DFT (PBEsol) predicts that CuAuNiSn2 (space group P3m1) has an electronic DOS in a window of about ±0.2 eV centered on the Fermi energy of 0.332 states/eV per atom.
DFT (PBEsol) gives CaPO₃ (space group #148) a S-wave velocity of the polycrystalline material of 3.541 km s⁻¹ and a θD^el of 548.7 K.
DFT (r2SCAN) predicts that SnGe₃ (space group #160) (at 1 GPa) has an electronic DOS in a window of about ±0.2 eV centered on the Fermi energy of 0.032 states/eV per atom.
DFT (PBEsol) gives Fe₅Ta₄Ti (space group #123) (-2.4% biaxial strain in the (001) plane) a highest spin magnetic moment among all atomic sites of 1.030 Bohr magnetons and a mean in-plane stress σ∥ (positive = tensile) of -7.654 GPa.
vdW-DF3-opt2 gives CS₂ (space group #136) (remark: doubtful) a hole effective mass (harmonic mean over directions) of 1.040 m₀.
SCAN+rVV10 gives Al₅In₂As₆P (space group #160) a computed Eg (direct) of 1.357 eV.
DFT (PBEsol) gives GaSeO (space group #1) (remark: doubtful: the k-mesh, or the interpolation on it, may be too coarse) an incompressibility of 61 GPa.
DFT (PBEsol) gives Cu₂Ni₃Co₃Nb₄ (space group #6) (+0.8% biaxial strain in the (001) plane) a cell volume per atom of 12.7 Å³ per atom.